DFT results

1. amorphous In-Zn oxide (In:Zn = 1:1), Zn atom (bonded to 3 O and 1 H; to 4 O without the defect; 1.73 Å from the defect) at an O vacancy holding one H (charge +1; as H on metal; the missing O was bonded to 1 In and 2 Zn; nearest metals Zn at 1.7 Å, Zn at 1.9 Å, In at 2.2 Å, Zn at 3.3 Å and Zn at 3.5 Å): HSE06 on r²SCAN geometries (remark: such values missed their lab check; a learned potential made the glass) C_Q(⁶⁷Zn) -9.1 MHz
2. β-Si<sub>3</sub>N<sub>4</sub>(0001) functionalized with 6.0 NH<sub>2</sub> and 6.0 NH per square nanometer, reaction N-H* + N-Mg(C5H5)* → (N)2Mg* + CpH (later ligand exchange; following N-H* + MgCp2 → N-Mg(C5H5)* + CpH; the grafted Mg is bonded to one N and two NH2 of the surface), cell area 1.50 nm²: RPBE//r²SCAN+rVV10 (remark: not checked against measurements) reaction energy ΔE with the products at infinite separation 0.84 eV, reaction energy to the adsorbed products, before desorption 0.85 eV, desorption energy of the gas-phase product -0.01 eV
3. monoclinic InGaZnO<sub>4</sub> (space group P2/m), zinc–nitrogen complex (Zn<sub>Ga</sub>–N<sub>O</sub>), with an ordered cation distribution, O site with local environment 1 Ga + 3 In, mean neighbour distance 2.15 Å, net spin moment 1 μB when the charge is +3 and 2 μB when it is +2, in a metastable geometry when it is +2: DD-r²SCAN (remark: it has rearranged away from the named sites; an unsure charge correction; from an extrapolated curve; such barriers missed their lab check, and real ones can be far lower) classical electron capture barrier at charge +3 from the configuration coordinate diagram 0.02 eV, Marcus activation energy for electron capture by the defect in charge state +3 0.04 eV, ΔE<sub>b</sub> for h⁺ capture (Marcus), initial charge state +2 1.30 eV
4. cubic Sc2O3 (space group Ia-3), interstitial Mo: DD-RSH-CAM (remark: a lower state may be missing; less sure for a partly filled d or f shell; a charge may not be stable; the host's gap may be too wide; this method missed its lab check) (3+/2+) CTL above the VBM 3.82 eV, (3+/2+) CTL below the CBM 3.46 eV, (2+/+) CTL above the VBM 4.03 eV, (2+/+) CTL below the CBM 3.25 eV